DFT results

According to LAK on r2SCAN geometries, a Zn atom (bonded to 4 O; 3.03 Å from the defect) at an O vacancy holding one H (charge -1; as H on metal; the missing O was bonded to 1 In, 2 Ga and 1 Zn; nearest metals Ga at 1.8 Å, In at 2.5 Å, Ga at 2.5 Å, Zn at 2.7 Å and Zn at 2.9 Å) in low-density a-InGaZnO$_{4}$ (ρ = 5.53 g/cm³) (remark: such values missed their lab check; a learned potential made the glass; it may ionize in a larger cell; metals trap two of the electrons, and in HSE06 such forms are almost never as stable as charge +1; includes a lasting rearrangement of the glass) has a quadrupole coupling C_Q of ⁶⁷Zn of -22.5 MHz.